r2SCAN+rVV10 gives a free-standing (111) slab of polar orthorhombic (Pca21) ZrO₂ with 5 cation layers (polar axis ∥ c, biaxial strain ε = +3%, uncapped) (remark: not checked against measurements; the k-mesh can miss a band edge) an ionisation energy (polarization's positive face) of 6.52 eV, an ionisation energy (polarization's negative face) of 6.90 eV, an electron affinity (polarization's positive face) of 2.80 eV, an electron affinity (polarization's negative face) of 3.18 eV and a theoretical band gap (counting any surface states) of 3.72 eV.

one-shot HSE06 on r2SCAN+rVV10 orbitals and geometries gives a free-standing (01-11) film of 6 cation layers cut from hexagonal (P-3m1) La2O3 (indexed on a 3.9 × 3.9 × 6.1 Å cell, 2×1 cell, with 3 × (O replaced by NH) on each face per 55 Å² cell) (remark: not checked against measurements; sensitive to the arrangement of H; the k-mesh can miss a band edge) an ionisation energy (mean of both faces) of 4.59 eV, an electron affinity (mean of both faces) of 1.09 eV and a theoretical band gap (counting any surface states) of 3.50 eV.

r2SCAN+rVV10 gives a freestanding (101)-oriented tetragonal Hf₀.₅Zr₀.₅O₂ (P42/nmc) thin film with a thickness of 5 cation layers (indexed on a 3.6 × 3.6 × 5.2 Å cell, Hf and Zr in alternate planes, in-plane lattice relaxed, with areas as cut, bare) (remark: the same calculation in HSE06 missed its lab check; the k-mesh can miss a band edge) an ionisation energy (from the bulk band edge, face with the higher vacuum level) of 7.84 eV and an ionisation energy (from the bulk band edge, face with the lower vacuum level) of 7.71 eV.

r2SCAN+rVV10 gives a free-standing rutile (P42/mnm) TiO₂(101) slab with 6 cation layers (cell: 2×1, cell area: 50 Å², H₂O uptake: 7 per face per cell) (remark: not checked against measurements; some molecules are loosely bound and turn easily; sensitive to the arrangement of H; the k-mesh can miss a band edge) an ionisation energy (face with the higher vacuum level) of 6.94 eV, an ionisation energy (face with the lower vacuum level) of 6.82 eV, an electron affinity (face with the higher vacuum level) of 4.56 eV, an electron affinity (face with the lower vacuum level) of 4.43 eV and a theoretical band gap (counting any surface states) of 2.38 eV.